Crystal; Space group; Method; E_f [eV/atom]
CsBaCl3; P4/mbm; HSE06 hybrid DFT; -2.48
Ta2NbAl9; Fmmm; r2SCAN meta-GGA; -0.41
Zr2TaRu6Sn3; Cmmm; r2SCAN+SOC; -0.41
ordered ZrTa0.5Nb2.5Se6; P1; HSE06 hybrid DFT; -1.03
Hf2NbSi; P4/mmm; PET-OMAD-S (machine-learned potential); -0.38
Sr4SbAs; Cmcm; DFT (PBEsol); -0.87
SnTeHBr; R3m; r2SCAN+D3(BJ); -0.03
Heusler HfCu2Al; Fm-3m; HSE06 hybrid DFT; -0.34